DFT results

Calculations on orthorhombic Pd$_{3}$Bi (Pmma) with r2SCAN yield a density of 12.69 g/cm³, an energy above competing phases of -5 meV/atom, a cohesive energy of 3.89 eV/atom and a states at Fermi level of 0.43 per eV per atom.

With r2SCAN, we obtain for hexagonal La$_{5}$CSb$_{3}$ (P6$_{3}$/mcm) a density of 6.66 g/cm³, an energy above competing phases of -15 meV/atom, a cohesive energy of 5.00 eV/atom and a states at Fermi level of 0.61 per eV per atom.

With PBE, we obtain for hexagonal VCrGeC (P6$_{3}$mc) a density of 6.74 g/cm³, an energy above competing phases of 16 meV/atom, a cohesive energy of 5.56 eV/atom and a states at Fermi level of 0.98 per eV per atom.

Calculations on monoclinic BeH(BH$_{4}$) (P2$_{1}$) with PBE yield a density of 0.51 g/cm³ and a cohesive energy of 3.11 eV/atom.

With PBE, we obtain for full-Heusler Fe$_{2}$TaGa a density of 11.64 g/cm³, a cohesive energy of 5.46 eV/atom and a states at Fermi level of 0.05 per eV per atom.

With r2SCAN+rVV10, we obtain for rhombohedral Tl$_{2}$HgO$_{2}$ (R$\bar{3}$m) a density of 9.49 g/cm³, an energy above competing phases of 47 meV/atom and a cohesive energy of 2.82 eV/atom.

Calculations on orthorhombic Na$_{3}$AlAs$_{2}$ (Ibam) with r2SCAN yield a density of 2.82 g/cm³, an energy above competing phases of -42 meV/atom and a cohesive energy of 2.76 eV/atom. Experiment gives it a density of 2.8 g/cm³ (orthorhombic, calculated from lattice parameters, X-ray).

With r2SCAN, we obtain for rhombohedral Co$_{5}$Se$_{6}$ (R$\bar{3}$) a density of 7.17 g/cm³, an energy above competing phases of 65 meV/atom, a cohesive energy of 3.79 eV/atom and a states at Fermi level of 0.34 per eV per atom.

With r2SCAN+rVV10, we obtain for orthorhombic mercuric bromoiodide (HgIBr) (Pna2$_{1}$) a density of 6.15 g/cm³ and a cohesive energy of 1.64 eV/atom.

With r2SCAN, we obtain for LuAu2Cd (Fm-3m) a density of 14.17 g/cm³, an energy above competing phases of 3 meV/atom, a cohesive energy of 3.75 eV/atom and a states at Fermi level of 0.42 per eV per atom.

Calculations on tetragonal Ti$_{2}$ReB$_{2}$ (P4/mbm) with r2SCAN yield a density of 9.07 g/cm³, an energy above competing phases of -45 meV/atom, a cohesive energy of 6.76 eV/atom and a states at Fermi level of 0.21 per eV per atom.

With r2SCAN, we obtain for monoclinic Li$_{4}$Ga$_{3}$H$_{12}$(BH$_{4}$) (Pm) a density of 1.80 g/cm³, an energy above competing phases of 23 meV/atom and a cohesive energy of 2.62 eV/atom.

Calculations on hexagonal FeTa$_{4}$S$_{8}$ (P6$_{3}$/mmc) with r2SCAN yield a density of 7.33 g/cm³ and a cohesive energy of 5.80 eV/atom.

Calculations on triclinic Cs$_{2}$Tl$_{4}$SbF$_{9}$ (P1) with r2SCAN+rVV10 yield a density of 6.86 g/cm³, an energy above competing phases of 34 meV/atom and a cohesive energy of 3.71 eV/atom.

Calculations on Ba2PdO2F2 (I4/mmm) with r2SCAN yield a density of 6.18 g/cm³, a cohesive energy of 5.00 eV/atom and a states at Fermi level of 0.36 per eV per atom.

Calculations on tetragonal thorium nitride iodide (ThNI) (P4/nmm) with r2SCAN+rVV10 yield a density of 7.92 g/cm³, an energy above competing phases of -370 meV/atom and a cohesive energy of 6.26 eV/atom.

Calculations on monoclinic Ca$_{7}$N (C2/m) with r2SCAN+rVV10 yield a density of 1.79 g/cm³, a cohesive energy of 2.85 eV/atom and a states at Fermi level of 0.77 per eV per atom.

With r2SCAN, we obtain for triclinic BaV$_{3}$S$_{6}$ (P$\bar{1}$) a density of 3.46 g/cm³, an energy above competing phases of 25 meV/atom and a cohesive energy of 4.81 eV/atom.

Calculations on Ca2NBr (R-3m) with r2SCAN yield a density of 3.55 g/cm³ and a cohesive energy of 4.21 eV/atom.

Calculations on ZrCl2 (C2/m) with r2SCAN+D4 yield a density of 3.69 g/cm³ and a states at Fermi level of 0.205 per eV per atom.

Calculations on Mn2CrO6 (Cm) with r2SCAN+U yield a density of 4.85 g/cm³ and an energy above competing phases of 35 meV/atom.

With r2SCAN, we obtain for orthorhombic divanadium pentoxide (V$_{2}$O$_{5}$) (Fdd2) a density of 2.23 g/cm³, an energy above competing phases of 40 meV/atom and a cohesive energy of 5.79 eV/atom. Measurements on V2O5 (Pmmn) find a density of 3.34 g/cm³ and a cohesive energy of 5.68 eV per atom (atomization enthalpy at 298 K, from measured heats, thermochemical cycle).

With PBE, we obtain for cubic distrontium germanide (Sr$_{2}$Ge) (Fm$\bar{3}$m) a density of 3.63 g/cm³, an energy above competing phases of 23 meV/atom and a cohesive energy of 2.83 eV/atom.

With r2SCAN+D4, we obtain for orthorhombic Ag$_{2}$HgS$_{2}$ (Pnnm) a density of 7.00 g/cm³ and an energy above competing phases of 46 meV/atom. In the lab, Ag2HgS2 (imiterite, P21/c) shows a density of 7.85 g/cm³.